DFT results

Mg-Zn-In compound Mg6ZnIn (P-6m2) | r2SCAN | unscreened Drude plasma frequency ħω_p 6.16 eV | unscreened plasma energy (minimum over polarisation directions) 5.90 eV | energy of the lowest-lying plasmon 11.40 eV | quasi-static Q_LSPR (−ε1/ε2) at 633 nm 1.6 | total solar absorptance of an opaque surface 15 % | T_vis of a 10 nm film 16 %
gold tin arsenide Au2SnAs (R-3m) | r2SCAN | unscreened Drude plasma frequency ħω_p 7.69 eV | unscreened plasma energy (minimum over polarisation directions) 6.78 eV | energy of the lowest-lying plasmon 10.27 eV | quasi-static Q_LSPR (−ε1/ε2) at 633 nm 1.2 | total solar absorptance of an opaque surface 19 % | T_vis of a 10 nm film 16 %